Calculated properties

HSE06+D3 run on C6H4BrNO2 (space group P1), at 2 GPa finished: volume = 10.5 Å³/atom
GGA-PBEsol run on Co2Si2Ta (space group I4/mmm) finished: energy of formation = -0.57 eV/atom